Simulation summary

[ωB97X-D3(BJ)] gaseous FeCp(SiH3)(CO)2⁻, doublet, anion of: dicarbonyl(cyclopentadienyl)(silyl)iron: Fe Hirshfeld charge = -0.07 e, q_Hirshfeld(Cp) = -0.29 e, silyl group charge (Hirshfeld) = -0.26 e, Hirshfeld charge on each CO ligand = -0.19 e, Hirshfeld spin density on Fe = 0.90, total Hirshfeld spin population of the C5H5 fragment = 0.14
[HSE06 + Boltzmann transport with a constant relaxation time] L12 scandium trialuminide [Pm-3m], structure optimized with r2SCAN (remark: the same calculation in r2SCAN missed its lab check on Hall coefficients for a constant mean free path): low-field Hall coefficient R0 at T = 295 K = -2.66 ×10⁻¹⁰ m³/C
[ωB97M-V//r2SCAN+rVV10] α-cristobalite SiO2(101) with 4.9 single silanols per nm², reaction O-GaEt2* + NH3 → O-GaEt(NH2)* + C2H6 (co-reactant's ligand exchange; following O-H* + GaEt3 → O-GaEt2* + C2H6; the grafted Ga is bonded to one O and one OH of the surface), 1.63 nm² cell (remark: r2SCAN+rVV10 missed its lab check on barriers): Ea from the adsorbed state = 1.37 eV, ETS − E(separated reactants) = 0.42 eV, reverse activation energy from the adsorbed products = 1.04 eV
[PBE0-D3(BJ)/SMD//B3LYP-D4] the aqueous cleavage of the Si-Ge bond of SiH2(GeH3)-GeH3 (a cluster model of SiGe) by water (helped by ethylenediamine), 3 further explicit waters, etchant at 1 mol/L, associative path (remark: this method missed its lab check; no saddle was found, so a constrained structure stands in for it): ΔG‡(TS2) with respect to the separated reactants for Si–Ge bond scission at 25 °C = 64.8 kJ/mol
[optB88-vdW//rev-vdW-DF2] surface step CH₂CH₂CCCHCHC* + O* → CHCH₂CCCHCHC* + OH* on the (211) face of iridium (remark: the same calculation in rev-vdW-DF2 missed its lab check): activation energy relative to the separately adsorbed reactants = 1.49 eV
[HSE06 ΔSCF on r2SCAN+rVV10 geometries] bare monoclinic HfO2(-111), Cl atom (bonded to Si; Cl-Si 2.11 Å) of intact adsorbed SiCl4, coverage 0.76 per nm² (remark: not checked against measurements; at best metastable, as a reacted form is lower): Cl 2p3/2 core-level shift (CLS) from the line of Cl bound to Si in gas-phase SiCl₄ = -2.46 eV
[r2SCAN+rVV10] HCOOH adsorbed on the clean Cu(111) surface, molecular adsorption, coverage 1.14 nm⁻² (remark: this method missed its lab check): E_ads (negative for stable adsorption) = -0.60 eV
[HSE06 on r2SCAN+rVV10 geometries] an SnS-type monolayer of SnTe, at +2% strain along the armchair axis with the other axis held, uniform polarization reversal at fixed lattice (remark: not checked against measurements; not at this method's own saddle): ferroelectric switching barrier = 31.81 meV per 4-atom cell
[rev-vdW-DF2] reaction Ru(chd)(CO)3* + O* → Ru(cyclo[CH2CHCHCHCHCH])(CO)3* + OH* on Ru(0001) precovered with 5.0 O per nm², 1.59 nm² cell, chd: 1,3-cyclohexadiene: dTS(C-H), breaking bond = 1.39 Å, forming H-O bond distance at the TS = 1.22 Å, imaginary frequency of the transition state (magnitude, rigid slab) = 1428 cm^-1, q_ads(TS), net Bader charge = -1.27 e, zero-point vibrational energy correction to the forward reaction barrier = -0.20 eV
[transition-state theory on r2SCAN-D4//ωB97M-V] gas-phase reaction Hf(NiPr2)4 → HfH(NiPr2)3 + iPrN=CMe2 (remark: not checked against measurements): base-10 logarithm of the high-pressure limiting rate constant (in s⁻¹) at 200 °C = -4.8, base-10 logarithm of the high-pressure limiting rate constant (in s⁻¹) at 300 °C = -1.7, base-10 logarithm of the high-pressure limiting rate constant (in s⁻¹) at 400 °C = 0.4
[HSE06 on r2SCAN+rVV10 geometries] scandium replacing aluminum paired with oxygen replacing nitrogen at the 180-degree domain wall on (21-30) in wurtzite AlN, IDB* wall with one kink per 2.5 unit cells, moving by kink propagation, q = +1, defect sites (0.333, 0.667, 0) and (0.333, 0.667, -0.5) in the non-polar parent cell, wall area per defect 82 Å² (remark: not checked against measurements; uncorrected for its images' field, which can attract the wall): Ea for the wall step through the defect, easier direction = 0.612 eV, energy barrier for the DW to step through the point defect, hard direction of motion = 0.776 eV, highest overall energy barrier for domain-wall motion past the defect in the easier direction = 1.235 eV, overall energy barrier for the domain wall to pass the defect, harder direction = 1.400 eV
[r2SCAN ΔSCF on r2SCAN+rVV10 geometries] (110) surface of molybdenum with a 2×1 superstructure of oxygen in threefold hollows at half-monolayer coverage, C atom (bonded to 2 H and C, and to 2 Mo of the surface) of intact adsorbed C2H4, areal coverage of 0.89 per square nanometer (remark: not checked against measurements; a bond of the surface opens): C 1s core-electron binding energy shift (ΔCEBE) from C attached to 2 H and another C in an isolated C₂H₄ molecule, with the adsorbate-free slab's work function added = -2.02 eV, ΔBE_initial(C 1s) vs C bonded to 2 H and C in gas-phase C₂H₄ (adsorbate-free surface WF added) = 1.47 eV, ΔBE_final-state(C 1s) relative to C bonded to 2 H and C in C₂H₄(g) after adding Φ of the adsorbate-free surface = -3.49 eV
[DFT (r2SCAN)] Mo3Al [Pm-3n], free-standing 0.93 nm thick (100) film, 7 atomic layers, both faces Al/Mo-terminated, 300 K, current along the less conductive in-plane <100> axis, by projection on atomic spheres: layer-resolved ballistic conductance fraction (layer 7 from the top, mixed Al–Mo plane) = 27.1 %
[r2SCAN+rVV10] short-circuited Ag(001)/BaTiO₃(001)/Ag(001) capacitor with a tetragonal P4mm film, 17 cation planes thick, ending in TiO2, fcc Ag strained to fit the film, abrupt single-domain model, planes counted from the interface that the polarization points away from (remark: not checked against measurements): out-of-plane polar cation–anion displacement in cation layer 1 = 0.15 Å, out-of-plane polar cation–anion displacement in cation layer 2 = 0.07 Å, out-of-plane polar cation–anion displacement in cation layer 3 = 0.14 Å, out-of-plane polar cation–anion displacement in cation layer 4 = 0.10 Å, out-of-plane polar cation–anion displacement in cation layer 5 = 0.13 Å, out-of-plane polar cation–anion displacement in cation layer 6 = 0.10 Å
[LAK on r2SCAN geometries] am-InGaZnO₄, In atom (bonded to 6 O; 3.19 Å from the defect) at interstitial H (charge +1; as a hydroxyl; nearest metals In at 2.4 Å, In at 2.6 Å, Ga at 2.9 Å, In at 3.0 Å and Ga at 3.1 Å) (remark: such values missed their lab check, which had only other elements; a learned potential made the glass): ¹¹⁵In nuclear quadrupole coupling constant (C_Q) = -154 MHz
[ωB97M-V//ωB97X-D3(BJ)] gas-phase dissociation SnHEt → SnH + C2H5 (remark: not checked against measurements): 0 K bond dissociation energy = 2.10 eV